1. O2 Sn1, (100) slab, thickness ≈ 11 Å: HSE06 electron affinity 6.16 eV